crystal & system & functional & remark & result \\
\hline
Zn/Zr co-substituted wurtzite GaN with cation-site fractions of 12.5% Zn and 12.5% Zr & fully relaxed, single Ga$_{36}$Zn$_6$Zr$_6$N$_{48}$ SQS, single domain & LDA & not checked against measurements & piezoelectric constant e33 1.89 C/m²; piezoelectric constant e31 -0.67 C/m²; piezoelectric constant e15 -0.30 C/m²; piezoelectric constant e31,f of a clamped film -1.48 C/m² \\
Pca2₁ HfO$_2$ with 12.5% Tb on cation sites, compensated by vacancies on 3.12% of O sites & 0 GPa, Hf$_{28}$Tb$_4$O$_{62}$ quasirandom supercell, single configuration, single domain, 1-axis on the long axis, 3-axis on the polarization vector as defined from cubic fluorite & HSE & not checked against measurements & piezoelectric constant e33 -0.69 C/m²; piezoelectric constant e31 -0.62 C/m²; piezoelectric constant e32 -1.01 C/m²; piezoelectric constant e15 0.07 C/m²; piezoelectric constant e24 0.57 C/m² \\